Simulation summary

Formula & Symmetry & Method & Bulk elastic modulus [GPa] \\
\hline
Ga1 Na1 S2 & I$\bar{4}$2d, #122 & PET-MAD-S 1.6 (machine-learned potential) & 36 \\
Al5 Mo3 Ru3 & Cm, #8 & PET-OMat-S (machine-learned potential) & 163 \\